At the PBE level, PtNiGe2(0 1 0) (space group P2_1/m) (d_slab = 3.6 Å) (remark: doubtful: it includes the strain energy of another functional's geometry) shows a surface energy of 0.86 J/m2.
At the PBE+D3(BJ) level, a sheet of VSnS4 (space group P2/m) (1 layer) shows a lattice constant a of 3.427 Å and a lattice constant b of 6.226 Å.
According to GFN1-xTB (tight binding), In6AlGaN8 (space group Cm) has a highest zone-centre vibration of the computed cell of 387.2 cm⁻¹.
According to PBEsol, Zr10CuAuSn6 (space group P-31m) (remark: doubtful: it includes the strain energy of another functional's geometry) has an energy of mixing from Zr5CuSn3 and Zr5AuSn3 in the P63/mcm structure of -0.719 meV/atom.